Crystal, Symmetry, Case, Theory, Result
MoWSe3Te, "P3m1, trigonal", -, PBE+D3(BJ), mean atomic volume 20.8 A^3/atom
Cd6S2Se3Te, P31m, -1.2% uniaxial strain along [0001], PBEsol, mean atomic volume 27.8 A^3/atom
Ni4GeSi3, "R3, rhombohedral", (10-10)-plane biaxial strain: -2.25%, PBE, c-axis lattice parameter 7.835 Å; D_calc 6.912 g/cm^3; average nearest-neighbor distance ⟨d_NN⟩ 2.370 Å; shortest Ni–X distance (X in the first shell) 2.341 Å; d_max from Ni to its first coordination shell 2.937 Å; out-of-plane strain normal to (10-10) 2.771 %
HgCd3S3Se, "P3m1, trigonal", "[1-100], [11-20] shear strain component = +1.2%", PBE, average nearest-neighbor distance ⟨d_NN⟩ 2.593 Å; shortest Se–X distance (X in the first shell) 2.669 Å; d_max from Se to its first coordination shell 2.695 Å